L10 VIr
functional: TPSS
density of states within about 0.2 eV of the Fermi level: 1.083 states/eV per atom
mean Fermi velocity: 4.470 10⁵ m/s

Ag1 Bi3 Se6 (P$\bar{1}$)
functional: PBEsol+D3(BJ)
remark: doubtful: it relaxed to a cell whose proportions differ from the given one's by over 8%
density of states within about 0.2 eV of the Fermi level: 0.357 states/eV per atom

VF2Cl2 (P2/c)
functional: optB88-vdW+SOC
density of states within about 0.2 eV of the Fermi level: 0.653 states/eV per atom
largest spin moment on one atom: 0.972 μB
largest orbital moment on one atom, in size: 0.048 μB

Ag2 Mg1 Pd3 (P$\bar{3}$m1)
functional: r2SCAN+rVV10
density of states within about 0.2 eV of the Fermi level: 0.193 states/eV per atom

Cd2Zn3Al (R-3m), on the lattice of Mg2Zn3Al
functional: PBEsol
density of states within about 0.2 eV of the Fermi level: 0.338 states/eV per atom
Drude plasma energy (mean over directions): 8.639 eV
Drude plasma energy (in the basal plane): 8.595 eV
Drude plasma energy (along c): 8.727 eV
resistivity times mean free path, ρλ (mean over directions): 7.813 10⁻¹⁶ Ω m²
resistivity times mean free path, ρλ (in the basal plane): 7.895 10⁻¹⁶ Ω m²

Ni1 Pd2 Sn1 (P4/mmm)
functional: r2SCAN
density of states within about 0.2 eV of the Fermi level: 0.427 states/eV per atom
mean Fermi velocity: 1.893 10⁵ m/s

Al1 As1 Ga3 N3 (P3m1), sheared by +2.4% between the [1$\bar{1}$00] and [11$\bar{2}$0] axes
functional: r2SCAN
density of states within about 0.2 eV of the Fermi level: 0.104 states/eV per atom
energy relative to the unstrained cell: 1.430 meV/atom
shear stress: 1.660 GPa

TiAgZnSn (P4mm)
functional: optB86b-vdW
density of states within about 0.2 eV of the Fermi level: 0.561 states/eV per atom
mean Fermi velocity: 3.291 10⁵ m/s

Cu1 Ir1 Zr1 (Cmcm)
functional: TM
density of states within about 0.2 eV of the Fermi level: 0.601 states/eV per atom

YPt (Pm-3m)
functional: r2SCAN
density of states within about 0.2 eV of the Fermi level: 0.491 states/eV per atom
mean Fermi velocity: 8.910 10⁵ m/s
Drude plasma energy (mean over directions): 7.083 eV
resistivity times mean free path, ρλ (mean over directions): 8.873 10⁻¹⁶ Ω m²

As1 Cu2 P1 Si2 Zr2 (P4mm)
functional: LDA
density of states within about 0.2 eV of the Fermi level: 0.182 states/eV per atom

CsCo2P2 (I4/mmm), -1.6% uniaxial strain along [001]
functional: revTPSS
density of states within about 0.2 eV of the Fermi level: 0.501 states/eV per atom

As1 Bi1 La4 Sb2 (P2/m)
functional: r2SCAN
density of states within about 0.2 eV of the Fermi level: 0.069 states/eV per atom

Zr4RuCu (Cmmm), +0.5% biaxial strain in the (100) plane
functional: HISS
density of states within about 0.2 eV of the Fermi level: 0.496 states/eV per atom
energy relative to the unstrained cell: 0.683 meV/atom
mean in-plane stress, positive in tension: 1.119 GPa

Ni3Si (Pm-3m), +4.5% shear strain between [110] and [001]
functional: r2SCAN
density of states within about 0.2 eV of the Fermi level: 0.544 states/eV per atom
mean Fermi velocity: 1.596 10⁵ m/s
energy relative to the unstrained cell: 9.801 meV/atom
shear stress: 6.743 GPa

cobalt monosilicide (CoSi) (Immm)
functional: PBEsol
density of states within about 0.2 eV of the Fermi level: 0.567 states/eV per atom
mean Fermi velocity: 2.873 10⁵ m/s

Sc3 Si2 (P4/mbm)
functional: BEEF-vdW
density of states within about 0.2 eV of the Fermi level: 1.040 states/eV per atom

SrHg3Ga (I4mm)
functional: LDA
density of states within about 0.2 eV of the Fermi level: 0.438 states/eV per atom

Ti2Nb2CN3 (Amm2)
functional: r2SCAN+rVV10
density of states within about 0.2 eV of the Fermi level: 0.666 states/eV per atom

SnGe2C (R3m), -2% biaxial strain in the (0001) plane
functional: HSE06
density of states within about 0.2 eV of the Fermi level: 0.021 states/eV per atom

Hf1 Mg1 Ni2 (Fm$\bar{3}$m)
functional: HSE06
density of states within about 0.2 eV of the Fermi level: 0.499 states/eV per atom
mean Fermi velocity: 6.829 10⁵ m/s
shear modulus (Hill average): 53.21 GPa
Young's modulus (Hill average): 140.8 GPa
elastic constant C11: 185.7 GPa
elastic constant C12: 105.6 GPa

Ca1 Pt3 Sr1 Zn1 (R3m), -1.5% axial strain in the [1$\bar{1}$00] direction
functional: r2SCAN
density of states within about 0.2 eV of the Fermi level: 0.281 states/eV per atom
energy relative to the unstrained cell: 2.277 meV/atom
uniaxial stress, positive in tension: -2.541 GPa

CoAl2 (Fm-3m)
functional: HSE06
density of states within about 0.2 eV of the Fermi level: 0.494 states/eV per atom
mean Fermi velocity: 7.435 10⁵ m/s
shear modulus (Hill average): 52.03 GPa
Young's modulus (Hill average): 137.5 GPa
elastic constant C11: 208.4 GPa
elastic constant C12: 88.46 GPa

Au1 Ba1 Pb3 (I4mm), constrained to the BaAuIn$_3$ lattice
functional: HSE06
density of states within about 0.2 eV of the Fermi level: 0.439 states/eV per atom

NiPtAl2 (P4/mmm), on the lattice of RuPtAl2
functional: PBEsol
density of states within about 0.2 eV of the Fermi level: 0.404 states/eV per atom
mean Fermi velocity: 7.007 10⁵ m/s
largest spin moment on one atom: 0.000 μB

B1 Ga4 P4 Sb1 (R3m), at p = 12 GPa
functional: rev-vdW-DF2
density of states within about 0.2 eV of the Fermi level: 0.114 states/eV per atom

Al1 Ba4 In1 La2 O2 (I4/mmm)
functional: r2SCAN
density of states within about 0.2 eV of the Fermi level: 0.734 states/eV per atom

trivanadium silicide (V$_3$Si) (Pm$\bar{3}$m)
functional: AM05
density of states within about 0.2 eV of the Fermi level: 1.384 states/eV per atom
mean Fermi velocity: 1.810 10⁵ m/s

Nb1 Ti1 V1 W1 (F$\bar{4}$3m)
functional: r2SCAN+D3(BJ)
density of states within about 0.2 eV of the Fermi level: 1.577 states/eV per atom
mean Fermi velocity: 3.934 10⁵ m/s

alpha-ditantalum carbide, +0.8% (11$\bar{2}$0) biaxial strain
functional: SCAN+rVV10
density of states within about 0.2 eV of the Fermi level: 0.230 states/eV per atom
energy relative to the unstrained cell: 2.935 meV/atom
mean in-plane stress, positive in tension: 4.330 GPa

Ag2 Ba1 La1 Sb2 (P$\bar{3}$m1)
functional: LDA
density of states within about 0.2 eV of the Fermi level: 0.589 states/eV per atom

Al1 Ga2 Zr1 (P4/mmm)
functional: r2SCAN+SOC
density of states within about 0.2 eV of the Fermi level: 0.420 states/eV per atom
mean Fermi velocity: 7.520 10⁵ m/s